Formula & Symmetry & System & Method & Result \\
\hline
wurtzite CdS & P63mc & Si on Cd's site & r2SCAN+rVV10 & nearest-neighbour distance d$_{NN}$ of Si (neighbour: S), charge +2 2.17 angstrom; distance of the Si atom from the lattice site, charge +2 0.01 angstrom \\
rhombohedral moly disulfide & - & Si$_{\mathrm{Mo}}$ center & HSE06 & nearest-neighbour distance d$_{NN}$ of Si (neighbour: S), charge 0 2.20 angstrom; distance of the Si atom from the lattice site, charge 0 0.47 angstrom; nearest-neighbour distance d$_{NN}$ of Si (neighbour: S), charge -1 2.28 angstrom; distance of the Si atom from the lattice site, charge -1 0.02 angstrom; nearest-neighbour distance d$_{NN}$ of Si (neighbour: S), charge -2 2.31 angstrom; distance of the Si atom from the lattice site, charge -2 0.00 angstrom \\